DFT results

| Compound | System | Theory | Mean Ti-N bond length [Å] | Mean Ti-C bond length [Å] | Shortest intermolecular H···H distance [Å] | Closest intermolecular C···H contact [Å] | Shortest intermolecular C···C distance [Å] |
|---|---|---|---|---|---|---|---|
| solid Ti(C15H27N2)(C7H7) (C15H27N2 has SMILES CC(C)(C)c1nc(C(C)(C)C)c(C(C)(C)C)[n-]1, C7H7 has SMILES C1=CC=C[CH-]C=C1) | molecular crystal, P21/c symmetry, primitive-cell Z = 4, hypothetical structure with the Zr analogue as template | rev-vdW-DF2 | 2.281 | 2.248 | 2.22 | 2.80 | 3.49 |